Calculated properties

| Compound | Symmetry | Theory | Average distance from the Ni site to its 4 nearest neighbors [Å] |
|---|---|---|---|
| monoclinic As₂Ni | C2/c | r²SCAN | 2.296 |